DFT results

Within ωB97X-D3(BJ), gaseous AlMe3(OH2)⁺ (doublet, cation of: aquatrimethylaluminium) is found to have a Hirshfeld charge of the aluminum atom of 0.58 e, a Hirshfeld charge q of the least positively charged methyl ligand of -0.10 e, a max. Hirshfeld charge on one Me ligand of 0.25 e, a Hirshfeld charge on the aqua ligand of 0.36 e, a Hirshfeld spin density on Al of 0.12 and a minimum Hirshfeld spin population on a single methyl ligand of 0.06.

gaseous AlI2⁻ (singlet, anion of: aluminium diiodide) was studied in ωB97X-D3(BJ), where its Hirshfeld charge of the aluminum atom equals -0.12 e and its Hirshfeld (stockholder) charge of each I atom equals -0.44 e.

Within ωB97X-D3(BJ), gaseous AlCl2(OiPr) (name: dichloro(isopropoxo)aluminium) is found to have a Hirshfeld charge of the aluminum atom of 0.59 e, a Hirshfeld (stockholder) charge of each Cl atom of -0.20 e and a sum of Hirshfeld atomic charges over the isopropoxido ligand of -0.19 e.

gaseous AlH2(OiPr)⁻ (doublet, anion of: dihydrido(isopropoxo)aluminium) was studied in ωB97X-D3(BJ), where its Hirshfeld charge of the aluminum atom equals -0.06 e, its Hirshfeld charge per terminal H on the central Al atom equals -0.24 e, its sum of Hirshfeld atomic charges over the isopropoxido ligand equals -0.46 e, its Hirshfeld spin density on Al equals 0.81, its unpaired spin population on each terminal H of the central Al from Hirshfeld analysis equals 0.05 and its Hirshfeld spin population on the isopropoxide ligand equals 0.09.